{"formula": "RbCuF6", "sg": "R-3m", "xc": "HSE", "computed minimum direct energy gap [eV]": 2.618, "harmonic average of the effective mass of holes over crystal directions [m_e]": 4.803}
{"formula": "Ga4Te2SeS", "sg": "Pm", "xc": "HSE06+D3", "computed energy band gap [eV]": 1.20}
{"formula": "Pt4B", "sg": "R-3m", "xc": "GGA-PBEsol", "near-Fermi-level density of states (DOS, window half-width ≈ 0.2 eV) [states/eV per atom]": 0.647}
{"formula": "Zr3NbIn2C2", "sg": "P3m1", "xc": "GGA-PBEsol", "min. optical phonon freq. at Γ (imag. as negative) [cm^-1]": 64.84}
{"formula": "NbMnNiAl", "sg": "F-43m", "xc": "GGA-PBEsol", "remark": "without LO-TO splitting", "ω_max(Γ) [cm^-1]": 319}
{"formula": "γ-germanium nitride", "case": "under biaxial strain of -2.4% in the (110) plane, other dimensions fixed", "xc": "PET-OMAD-S (machine-learned potential)", "strain energy Es [meV/atom]": 21.58, "average in-plane stress (tensile positive) [GPa]": -15.41}
{"formula": "Cd7In3O2", "sg": "Cmmm", "xc": "mBEEF", "near-Fermi-level density of states (DOS, window half-width ≈ 0.4 eV) [states/eV per atom]": 0.270}
{"formula": "PbSi7C2", "sg": "Cm", "xc": "PET-OMat-S (machine-learned potential)", "volume per atom [Å³ per atom]": 17.6}
{"formula": "NbNi4Al", "sg": "F-43m", "xc": "HSE", "bulk modulus B [GPa]": 210}
{"formula": "Hf3TiC2S2", "sg": "P-3m1", "case": "+2.4% biaxial strain in the (0001) plane, other dimensions held", "xc": "r²SCAN", "remark": "doubtful", "strain energy Es [meV/atom]": 21.15}
{"formula": "C4H6AuF6N2P", "sg": "Pa-3", "xc": "HLE16", "computed energy band gap [eV]": 5.29}
{"formula": "6H-zinc sulfide", "sg": "P6_3mc", "case": "under biaxial strain of +2% in the (10-10) plane, other dimensions fixed", "xc": "HSE", "computed energy band gap [eV]": 3.08, "experiment": "unstrained ZnS (6H, P63mc): band gap 3.84 eV"}
{"formula": "Cd4S2SeTe", "sg": "P3m1", "xc": "GGA-PBEsol", "volume per atom [Å³ per atom]": 27.9}
{"formula": "CsRbNa4As2", "sg": "Pmm2", "xc": "MACE-MPA-0 (machine-learned potential)", "min. optical phonon freq. at Γ (imag. as negative) [cm^-1]": 46.90}
{"formula": "Au4B4TeSSe6", "sg": "P1", "xc": "PET-OMAD-S (machine-learned potential)", "ΔHf [eV atom⁻¹]": 0.04}
{"formula": "cubic GeTiO3", "xc": "mBJ", "harmonic average of the effective mass of holes over crystal directions [m_e]": 0.514, "median of the energy distribution of optical transitions [eV]": 5.579}